| formula | symmetry | case | theory | result | experiment |
|---|---|---|---|---|---|
| tetragonal Li$_5$Yb$_2$BiSb$_2$ | I4mm | - | r²SCAN+rVV10 | ρ 6.39 g/cc; signed distance to the hull of all other phases (positive above) 30 meV/atom; atomisation energy per atom 2.93 eV/atom; electronic density of states at the Fermi level N(E$_F$) 0.12 per eV per atom | - |
| NaCrVO6 | C2 | - | r2SCAN | ρ 2.63 g/cc; signed distance to the hull of all other phases (positive above) 28 meV/atom; atomisation energy per atom 5.05 eV/atom | - |
| tetragonal SrCdBi$_2$ | I4/mmm | - | r2SCAN | ρ 8.07 g/cc; signed distance to the hull of all other phases (positive above) -4 meV/atom; atomisation energy per atom 2.44 eV/atom; electronic density of states at the Fermi level N(E$_F$) 0.21 per eV per atom | density = 8.35 g/cm³ (SrZnBi2 type, single crystal, X-ray density, X-ray diffraction) |
| orthorhombic ZnSbF$_7$ | Imma | - | r2SCAN | ρ 3.73 g/cc; signed distance to the hull of all other phases (positive above) -46 meV/atom; atomisation energy per atom 3.64 eV/atom | - |
| MgAl2GeO6 | P-1 | - | r2SCAN | ρ 4.54 g/cc; signed distance to the hull of all other phases (positive above) 45 meV/atom; atomisation energy per atom 5.77 eV/atom | - |
| orthorhombic Zr$_4$CdAl$_2$ | Cmmm | - | r2SCAN | ρ 6.22 g/cc; signed distance to the hull of all other phases (positive above) 5 meV/atom; atomisation energy per atom 4.81 eV/atom; electronic density of states at the Fermi level N(E$_F$) 0.61 per eV per atom | - |
| tetragonal magnesium thioaluminate (MgAl$_2$S$_4$) | I$\bar{4}$2m | spin-unpolarized | r2SCAN | ρ 2.24 g/cc; atomisation energy per atom 4.33 eV/atom | - |
| OsPS | P21/c | - | r2SCAN | ρ 9.23 g/cc; signed distance to the hull of all other phases (positive above) -17 meV/atom; atomisation energy per atom 5.39 eV/atom | density = 9.24 g/cm³ (arsenopyrite type, 298 K, X-ray density) |